Simulation summary

Within rev-vdW-DF2, Co(Me-amd)2 adsorbed on Co/Si-terminated CoSi(100) precovered with 3.8 I per nm² (1.56 nm² cell, Me-amd: N,N'-dimethylacetamidinate) (remark: the search may have missed a lower arrangement of the layer) is found to have an adsorbate net charge from Bader charge analysis of -0.76 e, a work function change upon adsorption, ΔΦ of -0.73 eV and a highest harmonic vibrational frequency of the adsorbate of 3098 cm-1. CHOH adsorbed on Mo(321) precovered with 5.4 I per nm² (1.11 nm² cell) was studied in rev-vdW-DF2, where its adsorbate net charge from Bader charge analysis equals -0.84 e, its work function change upon adsorption, ΔΦ equals -0.13 eV and its highest harmonic vibrational frequency of the adsorbate equals 3428 cm-1. Within rev-vdW-DF2, I_ad on the Si-terminated Mo3Si(110) slab already bearing 3.7 N(CH3)2 adsorbates per nm² (supercell area of 1.35 nm²) (remark: the search may have missed a lower arrangement of the layer) is found to have an adsorbate net charge from Bader charge analysis of -0.46 e, a work function change upon adsorption, ΔΦ of 0.53 eV and a highest harmonic vibrational frequency of the adsorbate of 103 cm-1. adsorbed RhH(CO)4 on Rh(111) with preadsorbed H at 9.9 atoms/nm² (supercell area of 1.01 nm²) was studied in rev-vdW-DF2 (remark: an adsorbed state may be short-lived; it may split as it lands), where its adsorbate net charge from Bader charge analysis equals -0.37 e, its work function change upon adsorption, ΔΦ equals 0.47 eV and its highest harmonic vibrational frequency of the adsorbate equals 2050 cm-1. Ni(cyclo[C(CHCH3)CHCHCHCH])(EtCp) adsorbed on Al-terminated NiAl(100) was studied in rev-vdW-DF2 (remark: a bond is so stretched that an adsorbate may be little more than its pieces), where its adsorbate net charge from Bader charge analysis equals -4.33 e, its adsorption-induced work function change at a coverage of one adsorbate per 1.49 nm² equals -0.59 eV and its highest harmonic vibrational frequency of the adsorbate equals 3121 cm-1. adsorbed CHCF2 on Ir(100) was studied in rev-vdW-DF2, where its adsorbate net charge from Bader charge analysis equals -0.49 e, its adsorption-induced work function change at a coverage of one adsorbate per 1.19 nm² equals 0.09 eV and its highest harmonic vibrational frequency of the adsorbate equals 2967 cm-1. Within rev-vdW-DF2, SiH3Cl(ads) on Si-terminated t-WSi2(112) with preadsorbed Si (9.6 nm⁻²) (supercell area of 1.24 nm²) is found to have an adsorbate net charge from Bader charge analysis of -0.04 e, a work function change upon adsorption, ΔΦ of -0.15 eV and a highest harmonic vibrational frequency of the adsorbate of 2197 cm-1. Within rev-vdW-DF2, CH3CHCHC/RuAl(110) with mixed Al/Ru termination is found to have an adsorbate net charge from Bader charge analysis of -0.74 e, an adsorption-induced work function change at a coverage of one adsorbate per 1.01 nm² of -0.49 eV and a highest harmonic vibrational frequency of the adsorbate of 3024 cm-1. Pt(CH2CHCH2)2 on the Si-terminated PtSi(011) surface (axes b < a < c) with a precoverage of 15.8 Si per nm² (supercell area of 1.58 nm²) was studied in rev-vdW-DF2 (remark: the surface itself rearranges; the search may have missed a lower arrangement of the layer), where its adsorbate net charge from Bader charge analysis equals -1.42 e, its work function change upon adsorption, ΔΦ equals -0.44 eV and its highest harmonic vibrational frequency of the adsorbate equals 3126 cm-1. I adatom on Ru(0001) precovered with 9.8 O atoms per nm² (supercell area of 1.02 nm²) was studied in rev-vdW-DF2, where its adsorbate net charge from Bader charge analysis equals -0.04 e, its work function change upon adsorption, ΔΦ equals -0.50 eV and its highest harmonic vibrational frequency of the adsorbate equals 135 cm-1. Within r²SCAN+rVV10, octafluorocyclobutane adsorbed on bare AlN(10-10) (coverage 1.08 per nm², intact) is found to have a Q_Bader(adsorbate), net of -0.09 e and an adsorption-induced vacuum level shift of -0.46 eV. Within r²SCAN+rVV10, SiMe3(NMe2) adsorbed on amorphous Si3N4 with 4.3 F and 4.3 NH per nm² (coverage 0.86 per nm², intact) (remark: one small patch, and a learned potential made the glass; the surface is metastable, as it has a lower form) is found to have a Q_Bader(adsorbate), net of 0.04 e and an adsorption-induced vacuum level shift of -0.38 eV. Within rev-vdW-DF2, SiHI2 on CO-precovered (9.7 nm⁻²) Si-terminated tetragonal MoSi2(112) (supercell area of 1.24 nm²) (remark: the surface itself rearranges; the layer rearranges into a lower form than its reference; an adsorbed state may be short-lived; the layer has a lower arrangement that the search missed; may include a further rebuilding of the surface) is found to have an adsorbate net charge from Bader charge analysis of 0.12 e, a work function change upon adsorption, ΔΦ of -0.03 eV and a highest harmonic vibrational frequency of the adsorbate of 2139 cm-1. Within rev-vdW-DF2, adsorbed SiCl4 on dmap-precovered (1.9 nm⁻²) Ni/Si-terminated NiSi(111) (1.54 nm² cell, dmap: 1-dimethylamino-2-propoxide) (remark: the layer has a lower arrangement that the search missed) is found to have an adsorbate net charge from Bader charge analysis of -0.05 e, a work function change upon adsorption, ΔΦ of 0.21 eV and a highest harmonic vibrational frequency of the adsorbate of 599 cm-1. Within r²SCAN+rVV10, ZnEt2 adsorbed on bare 4H-SiC(11-20) (not dissociated, surface concentration 0.93E14 cm-2) (remark: at best metastable, as a reacted form is lower in r2SCAN+rVV10) is found to have a Q_Bader(adsorbate), net of -0.25 e and an adsorption-induced vacuum level shift of -1.16 eV. CH3CHC adsorbed on Al/Cu-terminated θ-CuAl2(101) was studied in rev-vdW-DF2, where its adsorbate net charge from Bader charge analysis equals -1.39 e, its adsorption-induced work function change at a coverage of one adsorbate per 1.41 nm² equals -0.25 eV and its highest harmonic vibrational frequency of the adsorbate equals 3002 cm-1. Within rev-vdW-DF2, SiH3N(CH3)2/C54-TiSi2(111) (Si termination, CH3CH(CH3)O precoverage 4.4 nm⁻²) (supercell area of 1.36 nm²) (remark: the surface itself rearranges; the layer rearranges into a lower form than its reference; an adsorbed state may be short-lived; it may split as it lands; the search may have missed a lower arrangement of the layer) is found to have an adsorbate net charge from Bader charge analysis of 0.01 e, a work function change upon adsorption, ΔΦ of -0.04 eV and a highest harmonic vibrational frequency of the adsorbate of 3001 cm-1.